Computed values

We ran r2SCAN meta-GGA on an O atom (bonded to 1 In, 1 Ga and 1 Zn; 3.85 Å from the defect) at interstitial H (charge -1; as a hydroxyl; nearest metals Zn at 2.3 Å, In at 2.4 Å, Zn at 2.4 Å, Zn at 2.5 Å and Zn at 2.8 Å) in amorphous InGaZnO4 (remark: not checked against measurements; a learned potential made the glass; it may ionize in a larger cell; metals trap two of the electrons, and in HSE06 such forms are almost never as stable as charge +1; includes a lasting rearrangement of the glass; without the cell's charged background, about 0.2 eV higher per unit of positive charge; with the core hole its sign may differ) and found that its initial-state O 1s binding-energy shift (relative to its element's mean in the defect-free film) is -0.01 eV and its initial-state O 1s binding-energy shift (relative to the same atom without the defect) is 0.27 eV.